Computed values

With r²SCAN+rVV10, we obtain for BiSF (Pnma) a layer ionisation energy of 5.93 eV, a layer electron affinity of 3.22 eV, a layer thickness between outermost nuclei of 3.00 Å, a layer spacing in the crystal of 4.27 Å and a shortest contact between layers of 3.19 Å.
With r²SCAN with HSE06 band edges, we obtain for the B$_\text{C}$ defect in LiCa$_{2}$C$_{3}$H (P4/mbm) (Wyckoff position 2d (0, 0.5, 0), growth conditions most favorable for the defect) (remark: further charges may be stable) a formation energy with Fermi level in mid gap of 0.34 eV.
Calculations on the (110) surface of NbIr3 (Pm-3m) (ending in half a plane of Ir over NbIr) with r2SCAN yield a work function of 4.45 eV.
With r2SCAN, we obtain for diffusion of In-site Be via In vacancies in indium(III) oxide (In$_{2}$O$_{3}$) (bixbyite, -4 charge state) (remark: The guest and the vacancy have formal charges of one sign, so they may repel, and be kept together only by the definition; this method missed its lab check) a migration barrier (in all three dimensions) of 1.94 eV.
With r²SCAN with HSE06 band edges, we obtain for the Va$_\text{Bi}$ defect in Bi$_{25}$O$_{40}$V (C2) (Wyckoff position 4c at (0.25, 0.05, 0.43), growth conditions giving the defect its lowest formation energy) a formation energy with Fermi level in mid gap of 1.27 eV.
Calculations on a (011) slab of GdLa$_{7}$O$_{12}$ (I2$_{1}$2$_{1}$2$_{1}$) (Gd termination above 3 O, from the bulk band edges) with HSE06 yield an ionization potential of 5.29 eV.
Calculations on the Nd$_\text{Ti}$ defect in O$_{6}$Si$_{2}$Ti (C2/c) (growth conditions most conducive to defect formation) with r²SCAN with HSE06 band edges (remark: further charges may be stable) yield a formation energy with Fermi level in mid gap of 2.36 eV.
With r2SCAN, we obtain for a (001) slab of cesium sodium hexacyanocobaltate(III) (Cs$_{2}$NaCo(CN)$_{6}$) (P2$_{1}$/c) (N termination above half a layer of Cs and C, from the bulk band edges) an electron affinity of 1.96 eV.
Calculations on a (21-1) slab of LuO$_{3}$Y (C2) (3 O termination above 3 O and 3 O, from the bulk band edges) with HSE06 yield an ionization potential of 6.90 eV.
Calculations on a (100) slab of MnPd$_{5}$S (P4/mmm) (MnPd$_{2}$ termination above Pd$_{3}$S and, on the other side, Pd$_{3}$S termination above MnPd$_{2}$) with r2SCAN yield a mean surface energy of 1.40 J/m² and a mean tensile surface stress averaged over directions of 1.4 N/m.
With r2SCAN, we obtain for a (10-14) slab of CSY$_{2}$ (R-3m) (Y termination above CS, from the bulk band edges) an ionization potential of 3.62 eV.
Calculations on a (100) slab of orthorhombic BTO (TiO$_{2}$ termination above BaO, from the bulk band edges) with HSE06 yield an ionization potential of 7.36 eV.